First-principles data

In at the Σ9 (114)[1-10] symmetric tilt grain boundary in fcc Cu, one solute atom per 1.08 nm² by r2SCAN (remark: not checked against measurements) -> E(solute at its most stable site on either fracture surface) − E(solute on a substitutional site in bulk Cu) -1.35 eV
Co solute at the CSL-matched Cu(111)‖Ti(0001) interface, area per solute 0.66 nm², surface cell ratio 4:3, relative rotation 30°, residual Ti strain -0.6% / -0.6% by r2SCAN (remark: not checked against measurements; an idealized interface, with no sites tried inside the Ti; the conductor would break within itself first) -> E_seg^FS (solute on the Ti fracture surface vs. substitutional in bulk Cu, negative if bound) -0.25 eV
S solute at the CSL-matched Cu(111)‖W(110) interface, area per solute 1.11 nm², surface cell ratio 10:8, relative rotation 5.3°, residual W strain -0.3% / -2.3% by r2SCAN (remark: not checked against measurements; an idealized interface, with no sites tried inside the W; the conductor would break within itself first) -> E_seg^FS (solute on the W fracture surface vs. substitutional in bulk Cu, negative if bound) -3.95 eV
Sc at the Cu/α-Al₂O₃ coincidence phase boundary, (111) plane of Cu against the Al-terminated (0001) plane of α-Al₂O₃, 1 solute per 0.72 nm², 13:4 surface unit cell match, twist angle 13.9°, Al₂O₃ strain -4.2% and -4.2% by r2SCAN (remark: not checked against measurements; an idealized interface, with no sites tried inside the Al2O3; the cell's two interfaces act on each other across the thin layer; the fracture surfaces are metastable) -> surface segregation energy E_seg^surf relative to substitution in bulk Cu, solute on the Cu fracture surface (negative if bound) -0.96 eV
interfacial Ga in the Cu(111)/bcc-Ta(110) coincidence-lattice supercell, area per solute 0.78 nm², surface cell ratio 14:10, relative rotation 10.2°, residual Ta strain 3.1% / -2.7% by r2SCAN (remark: not checked against measurements; an idealized interface, with no sites tried inside the Ta; the conductor would break within itself first) -> surface segregation energy E_seg^surf relative to substitution in bulk Cu, solute on the Cu fracture surface (negative if bound) -0.47 eV